Computed values

Calculations on the reaction RuCp2* → Ru(Cp)* + (Cp)* on Ru(10-15) with harmonic transition-state theory on optB88-vdW//rev-vdW-DF2 (remark: the same calculation in rev-vdW-DF2 missed its lab check on barriers; an adsorbate's ring lies on the surface, and has nearly left its metal; DFT didn't follow the whole path) yield a log₁₀(k_−1/s⁻¹), reverse step, per site with θ = 1 for each reacting adsorbate, T = 300 °C of -3.8.
Calculations on the reaction Si2H6* → SiH3SiH2* + H* on Mo(321) precovered with 10.8 F per nm² (1.11 nm² cell) with harmonic transition-state theory on optB88-vdW//rev-vdW-DF2 (remark: the same calculation in rev-vdW-DF2 missed its lab check on clean surfaces' barriers; an adsorbed state may be short-lived; the saddle is mainly another motion than the bond's breaking) yield a log₁₀(k_−1/s⁻¹), reverse step, per site with θ = 1 for each reacting adsorbate, T = 300 °C of 10.6.
With harmonic transition-state theory on RPBE//rev-vdW-DF2, we obtain for the surface reaction SiCl<sub>4</sub>_ads → SiCl<sub>3</sub>_ads + Cl_ads on single-crystal Rh(100) (remark: the saddle is mainly another motion than the bond's breaking; further bonds break past the saddle) a log₁₀(k_−1/s⁻¹), reverse step, per site with θ = 1 for each reacting adsorbate, T = 300 °C of -5.0 and a log10 of the reactive uptake coefficient per gas-surface collision at T = 300 °C of -11.2.
With harmonic transition-state theory on r2SCAN+rVV10//rev-vdW-DF2, we obtain for dissociation of adsorbed Si<sub>3</sub>H<sub>8</sub> into SiH<sub>3</sub>SiHSiH<sub>3</sub>* and H* on the Co/Si-terminated (100) surface of CoSi at a Cp precoverage of 1.9 nm⁻² (slab area 1.56 × 10⁻¹⁴ cm² per cell) (remark: the same calculation in rev-vdW-DF2 missed its lab check on clean surfaces' barriers; the slab's lower magnetic state isn't used) a log₁₀(k_−1/s⁻¹), reverse step, per site with θ = 1 for each reacting adsorbate, T = 300 °C of 4.8 and a log10(s<sub>r</sub>) at 300 °C, with s<sub>r</sub> the reactive sticking coefficient without blocking by the layer of 0.0.
Calculations on SiH<sub>2</sub>Cl<sub>2</sub>* dissociation into SiH<sub>2</sub>Cl* and Cl* on the Si-terminated (112) surface of tetragonal WSi<sub>2</sub> with 18.5 preadsorbed W atoms per nm² (slab area 1.24 × 10⁻¹⁴ cm² per cell) with harmonic transition-state theory on optB88-vdW//rev-vdW-DF2 (remark: the same calculation in rev-vdW-DF2 missed its lab check on clean surfaces' barriers; an adsorbed state may be short-lived; the layer is metastable; only an estimate, as no saddle converged; further bonds break past the saddle) yield a log₁₀(k_−1/s⁻¹), reverse step, per site with θ = 1 for each reacting adsorbate, T = 300 °C of 1.4.
Calculations on the reaction RuF5* + AlH2* → RuF4* + AlH2F* on Al/Ru-terminated RuAl(110) with harmonic transition-state theory on RPBE//rev-vdW-DF2 (remark: the saddle has no imaginary mode on a rigid slab) yield a log₁₀(k_−1/s⁻¹), reverse step, per site with θ = 1 for each reacting adsorbate, T = 300 °C of -9.9.
With harmonic transition-state theory on optB88-vdW//rev-vdW-DF2, we obtain for Ir(c-CCHCHCHCH)(CH<sub>2</sub>CHCHCH<sub>2</sub>)* → Ir(CH<sub>2</sub>CHCHCH<sub>2</sub>)* + c-CCHCHCHCH* on Ir(100) (remark: the same calculation in rev-vdW-DF2 missed its lab check on barriers) a log₁₀(k_−1/s⁻¹), reverse step, per site with θ = 1 for each reacting adsorbate, T = 300 °C of 9.8.